Simulation summary

compound	space group	system	functional	remark	result
Cu₂O(100) with 5.6 bridging OH per 100 Å² (model for the native oxide on copper)	-	reaction Hf(NMe2)4 → Hf(NMe2)3* + NMe2* (Hf(NMe2)4 = tetrakis(dimethylamido)hafnium) at a full inhibitor layer of acetylacetone (enol) (bound by Hacac + OH* → C5H7O2* + H2O; 2.8 per nm²), 1.43 nm² surface unit cell	r²SCAN+rVV10	an unconfirmed saddle	reacting Hf-O distance at the transition state 2.27 Å; reacting N-Cu distance at the transition state 2.89 Å; reacting Hf-N distance at the transition state 2.25 Å
the gas-phase dissociative ionization e⁻ + SiH2Me → SiHMe⁺ + H + 2 e⁻	-	-	B2GP-PLYP-D3(BJ)//ωB97X-D3(BJ)	not checked against measurements	thermochemical threshold energy at 0 K 11.07 eV
H abstraction from NH₃* to give NH₂* and H* on Mo(110) bearing 1.7 PhEt per nm²	-	1.75 nm² cell, PhEt: ethylbenzene	r²SCAN+rVV10//rev-vdW-DF2	the same calculation in rev-vdW-DF2 missed its lab check on clean surfaces' barriers; the search may have missed a lower arrangement of the layer; the clean surface's cell may differ in width	energy of the transition state less that on the clean surface, both relative to the gas 0.21 eV
BPSG with an atomic ratio B:P:Si = 3:2:14 (modeled as Si₂₈B₆P₄O₇₅)	-	reaction Si-O + NH3 → Si-NH2 + H-O of one molecule with one Si-O bond, before the reactant molecule is introduced, at a 1.61 Å bond chosen as representative, target Si bound to 4 O, leaving-group O shared by 2 Si with a bridging angle of 139°	r²SCAN+rVV10	the glass is a bond-switching model	Bader charge of the attacked Si 3.27 e; Bader charge of the leaving O -1.62 e
α-quartz SiO2	P3221	interstitial Ag, charge 0, spin 1/2, about C2 symmetry, nucleus: O with 2 Si at 1.61 to 1.71 Å, 2.58 Å from the atom with the most spin, mean of 2 alike	HSE06	this charge is never the stable one	net p spin on the atom (in its PAW sphere) 0.104 electrons
amorphous Al2O3 with 7.2 OH per nm²	-	MoO2Cl2 adsorbed on a full inhibitor layer of tris(dimethylamino)(methyl)silane (bound by SiMe(NMe2)3 + H* → SiC5H15N2* + C2H7N; 1.8 per nm²), less one molecule per cell,, 1.11 nm² cell, gas at 10 Pa	transition-state theory on r²SCAN+rVV10	not checked against measurements; one patch of a glass that a learned potential made; the slab has a lower form; with estimated vibrations	log10 of the equilibrium fractional coverage by the intact molecule, ignoring reactions (400 °C) -2.5
amorphous multicomponent oxide with In, Ga and Zn cations in a mole ratio of 3:1:2	-	H atom (of a hydroxyl; nearest O at 0.966 and 2.64 Å; its O has In at 2.17 Å (which has 6 O), In at 2.27 Å (5 O); H at 1.98 Å) at an O vacancy holding two H (charge +2; as one H on metal and a hydroxyl; the missing O was bonded to 2 In and 1 Ga; nearest metals Ga at 1.8 Å, In at 2.2 Å, In at 2.4 Å, Ga at 3.4 Å and Zn at 3.5 Å)	HSE06 on r²SCAN geometries	such values missed their lab check, which had only other elements; a learned potential made the glass	quadrupole coupling C_Q of ²H 0.306 MHz; field-gradient asymmetry η 0.03
SiClF3 adsorbed on Si-terminated MnP-type RhSi(011) (axes b < a < c)	-	-	detailed balance with unit sticking on optB88-vdW//rev-vdW-DF2	the same calculation in rev-vdW-DF2 missed its lab check on binding energies	log10 of the desorption rate constant in s⁻¹ (200 °C) 12.0; log10 of the desorption rate constant in s⁻¹ (300 °C) 12.5; log10 of the desorption rate constant in s⁻¹ (400 °C) 12.8
amorphous In-Ga oxide (In:Ga = 1:5)	-	O atom (bonded to 1 In and 3 Ga; to 1 In and 2 Ga without the defect; 3.07 Å from the defect) at an O vacancy holding two H (charge +2; as one H on metal and a hydroxyl; the missing O was bonded to 3 Ga; nearest metals Ga at 2.0 Å, Ga at 2.2 Å, Ga at 2.6 Å, Ga at 3.2 Å and Ga at 3.4 Å)	LAK on r²SCAN geometries	such values missed their lab check; a learned potential made the glass	quadrupole coupling C_Q of ¹⁷O 3.10 MHz
uncovered Ru(0001) surface	-	reaction aniline → NHPh* + H* (dissociative adsorption), surface cell area 1.01 nm²	rev-vdW-DF2//r²SCAN+rVV10	not checked against measurements	adsorption energy before reaction (negative if bound) -3.03 eV; reaction energy (from the separated reactants to the product) -2.72 eV; reaction energy (from the separated reactants to the product, at the best site found) -3.02 eV
reactant complex of the gas-phase protolysis IrCp(CO)2 + HCOOH → Ir(HCOO)(CO)2 + CpH	-	spin multiplicity 1	ωB97X-D3(BJ)	-	Ir-C distance (bond that the reaction breaks) 2.24 Å; Ir-C Mayer bond order (bond that the reaction breaks) 1.83; H-O distance (bond that the reaction breaks) 0.99 Å; H-O Mayer bond order (bond that the reaction breaks) 0.87; Ir-O distance (bond that the reaction forms) 3.46 Å; Ir-O Mayer bond order (bond that the reaction forms) 0.00
Al(CH3CH(CH2)CH3) adsorbed on Al/Rh-terminated RhAl(110)	-	-	rev-vdW-DF2	this method missed its lab check	formation energy (against Al(s), CH4(g) and H2(g)) 0.86 eV